First-principles data

- amorphous InGaZnO<sub>4</sub>, O atom (bonded to 1 In and 2 Ga; 2.50 Å from the defect) at an O vacancy holding two H (charge +2; as one H on metal and a hydroxyl; the missing O was bonded to 3 In and 1 Ga; nearest metals In at 2.1 Å, In at 2.2 Å, Ga at 2.3 Å, In at 2.4 Å and Ga at 3.4 Å): r2SCAN (remark: not checked against measurements; a learned potential made the glass; without the cell's charged background, about 0.2 eV higher per unit of positive charge; with the core hole its sign may differ) O 1s binding energy shift in the initial-state approximation, relative to the O mean in the pristine film 0.74 eV, defect-induced initial-state shift in the O 1s binding energy of the same atom 0.30 eV